First-principles data

[r2SCAN+rVV10 on rescaled rev-vdW-DF2 geometries] P in place of one Ru atom in the top plane of the Ru(10-11) surface (remark: the same calculation in rev-vdW-DF2 missed its lab check on pure metals): substitution energy of P for Ru (P referenced to gas-phase PH3 minus 3/2 H2, Ru to solid Ru) = -2.14 eV, E_segr from a like site at 4.4 Å depth to this site (negative if exothermic) = -2.49 eV
[r2SCAN+rVV10 on rescaled rev-vdW-DF2 geometries] one Sc atom filling a single Pt vacancy 4.0 Å beneath the Si-terminated (011) facet of PtSi, axes b < a < c (remark: the same calculation in rev-vdW-DF2 missed its lab check on pure metals): substitution energy of Sc for Pt relative to bulk Sc and bulk Pt = 0.49 eV
[r2SCAN+rVV10 on rescaled rev-vdW-DF2 geometries] Sc in place of one Rh atom 1.8 Å below the Rh(100) surface (remark: the same calculation in rev-vdW-DF2 missed its lab check on pure metals): substitution energy of Sc for Rh relative to bulk Sc and bulk Rh = -2.38 eV, E_segr from a like site at 3.7 Å depth to this site (negative if exothermic) = -0.40 eV
[r2SCAN+rVV10 on rescaled rev-vdW-DF2 geometries] Ni substituting for one Si atom at a depth of 5.0 Å in Si/Ti-terminated TiSi(210), axes b < c < a (remark: the same calculation in rev-vdW-DF2 missed its lab check on pure metals): substitution energy relative to bulk Si and ferromagnetic bulk Ni = 0.94 eV
[r2SCAN+rVV10 on rescaled rev-vdW-DF2 geometries] Sc-for-Si substitution at one site in the top plane of the Si-terminated C49-TiSi2(021) surface, axes a < c < b (remark: the same calculation in rev-vdW-DF2 missed its lab check on pure metals; the real surface would probably be partly covered by its own adatoms): substitution energy of Sc for Si relative to bulk Sc and bulk Si = -0.18 eV, E_segr from a like site at 5.4 Å depth to this site (negative if exothermic) = -1.28 eV
[BEEF-vdW on rescaled rev-vdW-DF2 geometries] one Pd atom filling a single Ta vacancy 0.8 Å beneath the Si-terminated (10-12) facet of TaSi2 (remark: the same calculation in rev-vdW-DF2 missed its lab check on pure metals): substitution energy of Pd for Ta relative to bulk Pd and bulk Ta = 0.57 eV, E_segr from a like site at 4.2 Å depth to this site (negative if exothermic) = -1.38 eV
[BEEF-vdW on rescaled rev-vdW-DF2 geometries] Ir substituting for one Ni atom at a depth of 3.3 Å in Ni/Si-terminated NiSi(010), axes b < a < c (remark: the same calculation in rev-vdW-DF2 missed its lab check on pure metals): E_sub (Ir from Ir(s), Ni to FM Ni(s)) = -0.36 eV, E_segr from a like site at 5.0 Å depth to this site (negative if exothermic) = -0.01 eV
[RPBE on r2SCAN geometries] Bi_Ta in a-Ta50N32O18, mean over sites (remark: not checked against measurements; a learned potential made the glass): ΔE_sub, reference: bulk Bi, bulk Ta = 3.68 eV
[rev-vdW-DF2] Nb in place of one Mo atom 4.0 Å below the stepped Mo(321) surface (remark: this method missed its lab check on pure metals): substitution energy of Nb for Mo relative to bulk Nb and bulk Mo = -0.37 eV
[rev-vdW-DF2] TiN(100) with one N at 4.3 Å depth replaced by Rh (remark: this method missed its lab check on pure metals): substitutional formation energy of Rh on the N site relative to bulk Rh and NH3(g) − 3/2 H2 = 6.27 eV
[r²SCAN] Li on Zr's site in amorphous Ru50Zr50, mean over sites (remark: not checked against measurements; a learned potential made the glass; only 1 site gave a value): ΔE_sub, reference: bulk Li, bulk Zr = 1.75 eV
[RPBE on rescaled rev-vdW-DF2 geometries] Mo/Si-terminated tetragonal MoSi2(110) with one Si atom 4.5 Å below the surface replaced by Zr (remark: the same calculation in rev-vdW-DF2 missed its lab check on pure metals): substitution energy of Zr for Si relative to bulk Zr and bulk Si = 1.90 eV
[RPBE on r2SCAN geometries] In on Ta's site in amorphous Ta75Si25, mean over sites (remark: not checked against measurements; a learned potential made the glass): ΔE_sub, reference: bulk In, bulk Ta = 1.45 eV
[PBEsol on r2SCAN geometries] Zn_Zr in a-Cu50Zr50, mean over sites (remark: not checked against measurements; a learned potential made the glass; only 1 site gave a value): ΔE_sub, reference: bulk Zn, bulk Zr = 0.09 eV
[BEEF-vdW on rescaled rev-vdW-DF2 geometries] Zr substituting for one Co atom at a depth of 1.9 Å in Co/Si-terminated CoSi2(110), Zr relaxes off the site (remark: the same calculation in rev-vdW-DF2 missed its lab check on pure metals; a host atom moved far off its site): E_sub (Zr from Zr(s), Co to FM Co(s)) = 0.92 eV, E_segr from a like site at 3.8 Å depth to this site (negative if exothermic) = -1.06 eV
[RPBE on rescaled rev-vdW-DF2 geometries] single Sc_Si substitution in the top atomic plane of the Si-terminated (011) surface of MnP-type RhSi, axes b < a < c (remark: the same calculation in rev-vdW-DF2 missed its lab check on pure metals): substitution energy of Sc for Si relative to bulk Sc and bulk Si = -0.20 eV, E_segr from a like site at 4.2 Å depth to this site (negative if exothermic) = -1.27 eV
[PBEsol on r2SCAN geometries] Na on Ru's site in amorphous Ru70Ta30, mean over sites (remark: not checked against measurements; a learned potential made the glass): ΔE_sub, reference: bulk Na, bulk Ru = 2.87 eV
[RPBE on rescaled rev-vdW-DF2 geometries] one Nb atom replacing an Si atom in the topmost plane of the CsCl-type RuSi(110) surface terminated by both Ru and Si (remark: the same calculation in rev-vdW-DF2 missed its lab check on pure metals): substitution energy of Nb for Si relative to bulk Nb and bulk Si = 0.51 eV, E_segr from a like site at 4.2 Å depth to this site (negative if exothermic) = -0.08 eV
[RPBE on r2SCAN geometries] Sb_Hf in a-Hf41Si11N48, mean over sites (remark: not checked against measurements; a learned potential made the glass): ΔE_sub, reference: bulk Sb, bulk Hf = 3.63 eV
[rev-vdW-DF2] Nb-substituted Ir(100) (one host atom replaced in the top layer) (remark: this method missed its lab check on pure metals; the real surface reconstructs, unlike this one): substitution energy of Nb for Ir relative to bulk Nb and bulk Ir = -1.66 eV, E_segr from a like site at 3.8 Å depth to this site (negative if exothermic) = 0.09 eV
[RPBE on rescaled rev-vdW-DF2 geometries] S substituted for one Ta atom 0.6 Å beneath the N-terminated (10-11) surface of ε-TaN, S relaxes off the site (remark: the same calculation in rev-vdW-DF2 missed its lab check on pure metals; metastable, as the impurity lies over 1 eV lower away from the site): E_sub (S from H2S(g) − H2(g), Ta to Ta(s)) = 1.07 eV
[r²SCAN] Si on Nb's site in amorphous NbN, mean over sites (remark: not checked against measurements; a learned potential made the glass): ΔE_sub, reference: bulk Si, bulk Nb = 1.99 eV
[RPBE on rescaled rev-vdW-DF2 geometries] Ir in place of one Al atom 1.1 Å below the Al-terminated Al3Ti(110) surface (remark: the same calculation in rev-vdW-DF2 missed its lab check on pure metals): substitution energy of Ir for Al relative to bulk Ir and bulk Al = -0.55 eV, E_segr from a like site at 4.0 Å depth to this site (negative if exothermic) = -0.73 eV
[RPBE on r2SCAN geometries] Zn_Ta in a-Ta75Si25, mean over sites (remark: not checked against measurements; a learned potential made the glass): ΔE_sub, reference: bulk Zn, bulk Ta = 0.53 eV